## CaMg2PdPt (Cmcm, no. 63)
r2SCAN results
mean distance from Pd to its 5 nearest neighbours: 2.656 Å

## Ca2Mg4PdPt3 (Amm2, no. 38)
r2SCAN results
mean distance from Pd to its 5 nearest neighbours: 2.658 Å

## La2Ti4Pd3Rh (Amm2, no. 38)
r2SCAN results
mean distance from Pd to its 5 nearest neighbours: 2.602 Å